Computed values

In₃AsS₃ in Cm, no. 8; HSE06; average volume per atom 28.4 Å^3/atom
Mg₃STe₂ in P3m1, no. 156; GAM; Debye temperature from elastic wave velocities 228.9 K
Fe₂Co₂Sn in R3̄m, no. 166; PET-OMat-S (machine-learned potential); average volume per atom 13.1 Å^3/atom
Ta3W2Mo3 in Immm, +0.8% uniaxial strain along [010]; OFR2; mean density of states in a window of roughly ±0.2 eV centred on EF 0.472 states/eV per atom
Mg₃Lu₄Al in P4/mmm, no. 123, -1.2% (001) biaxial strain; PET-OMat-S (machine-learned potential); strain energy Es 0.774 meV per atom; average in-plane stress (tensile positive) -0.389 GPa
Y₂NiPdAs₂ in Pmc2₁, no. 26, uniaxially strained by -0.8% along [010]; TASK; mean density of states in a window of roughly ±0.4 eV centred on EF 0.307 states/eV per atom
Zn₄AlGaO₇ in P6₃/mmc, no. 194, -3% (0001) biaxial strain; GLLB-SC; calculated Eg^dir 2.886 eV
Tl₃ClBr₂ in P3̄m1, no. 164; PBEsol; elastic constant C33 25.51 GPa; elastic constant C44 14.76 GPa; Hill-averaged Poisson ratio 0.347; isotropic aggregate VP 2.191 km/s; polycrystalline transverse sound velocity 1.060 km/s; Debye temperature from elastic wave velocities 109.4 K
ordered PbTe₀.₅S₀.₅ in P4/mmm, no. 123; PBEsol; formation energy -0.37 eV per atom
MnZn in P4/mmm, no. 123; WC; mean density of states in a window of roughly ±0.2 eV centred on EF 0.790 states/eV per atom; ⟨vF⟩ 3.486 10⁵ m/s; spin polarization near EF -58.09 %; maximum site-projected spin moment 3.154 μ_B; vs measured: Mn0.50Zn0.50 (alloy, β1, CsCl type, Pm-3m): ordered moment 3.4 μB (for Mn, canted, total Mn moment, neutron diffraction)
HgSnSeTe in Amm2; r2SCAN+rVV10; average volume per atom 28.4 Å^3/atom
ordered TiSi₀.₅Ge₀.₅ in Pmmm, no. 47; PBEsol; mean density of states in a window of roughly ±0.2 eV centred on EF 0.591 states/eV per atom; ⟨vF⟩ 3.721 10⁵ m/s
Co₂Cu₅Ni₅ in C2/m, no. 12, +1.5% (001) biaxial strain; HSE06; spin polarization near EF -16.96 %; maximum site-projected spin moment 2.223 μ_B
Hf₂TiMoN₂ in Amm2, no. 38; PET-OMat-S (machine-learned potential); lowest zone-center optical phonon frequency (negative if imaginary) 38.39 cm^-1
W₂Re₂S₅Te₃ in P3m1, no. 156, -1% (0001) biaxial strain; r2SCAN+D3(BJ); unit-cell parameter a 3.202 Å; c lattice constant 26.58 Å; ρ_calc 9.026 g/cc; mean nearest-neighbour distance 2.505 Å; shortest bond length from Te to its first coordination sphere 2.697 Å; d_max from Te to its first coordination shell 2.787 Å
AuGaSTe in P3m1, no. 156; SG4 (remark: doubtful: it includes the strain energy of another functional's geometry); formation energy -0.02 eV per atom
Cr2GaC MAX phase in P63/mmc, -1% biaxial strain in the (0001) plane; LDA; mean density of states in a window of roughly ±0.2 eV centred on EF 0.807 states/eV per atom
Sc₃O₄At in P4/mmm, no. 123; r2SCAN; strong-absorption onset (α = 10 μm⁻¹) 3.068 eV; R at 589 nm 19.11 %; refractive index at 589 nm 2.553; k (589 nm) 0.000; refractive index at 193 nm 2.312; k (193 nm) 1.306
WTeO₆ in P6/mmm, no. 191, (112̄0) in-plane biaxial strain of +2.4%, no out-of-plane cell relaxation; r2SCAN; mean nearest-neighbour distance 1.923 Å; shortest bond length from O to its first coordination sphere 1.889 Å; d_max from O to its first coordination shell 1.951 Å
Ni₃Ga in I4/mmm, no. 139; PET-OMat-S (machine-learned potential); elastic constant C44 110.4 GPa; Hill-averaged Poisson ratio 0.328; isotropic aggregate VP 5.536 km/s; polycrystalline transverse sound velocity 2.798 km/s; Debye temperature from elastic wave velocities 414.8 K
ordered Sn₀.₇₅Ge₀.₂₅O₂ in Immm, no. 71; PBEsol; median optical transition energy 8.318 eV
C₆H₁₄Fe₂N₄O₄Te₂ in P1̄, no. 2; r2SCAN+rVV10; average volume per atom 11.3 Å^3/atom
ordered Pd₅Se₀.₅S₃.₅ in P1, no. 1; PBEsol; mean density of states in a window of roughly ±0.4 eV centred on EF 0.425 states/eV per atom
Ba₃Sr₂V₅O₁₄ in P1, no. 1; PBE+U; maximum site-projected spin moment 2.100 μ_B